First-principles data

- wurtzite AlN alloyed with Ca and Zr at 8.33% and 8.33% of the cation sites, respectively, (0001) epitaxial film, 0% biaxial strain, alloy modeled by one Al$_{40}$Ca$_{4}$Zr$_{4}$N$_{48}$ SQS: DFT (LDA) (remark: not checked against measurements) lattice constant a 3.189 Å, lattice constant c 5.003 Å
- planar-constrained layered hexagonal phase of Al$_{0.67}$Sc$_{0.33}$N with 4.17% of the cations replaced by Be and 4.17% of the anions by O, fully relaxed, single Al$_{30}$Sc$_{16}$Be$_{2}$N$_{46}$O$_{2}$ SQS: r2SCAN+rVV10 (remark: not checked against measurements) lattice constant a 3.417 Å, lattice constant c 4.290 Å